reaction Mo(C6H6)2* + O* → Mo(C6H6)* + cyclo[CH(O)CHCHCHCHCH]* on Mo(110) by rev-vdW-DF2 (remark: this method puts whole depositions too far uphill) => energy change of the surface reaction, each species adsorbed on its own -1.53 eV
CHC(CH)O* → CHCO* + CH* on Ru(10-15) by optB88-vdW//rev-vdW-DF2 (remark: not checked against measurements) => energy change of the surface reaction, each species adsorbed on its own -0.44 eV